Calculated properties

Task: estimate the r2SCANh result for Fr2Ga2Sb2O (C2/m).
Answer: computed electronic band gap 0.9 eV

Q: What does PBEsol give for YNi2Si2 (I4/mmm)?
A: The compression modulus is 149 GPa.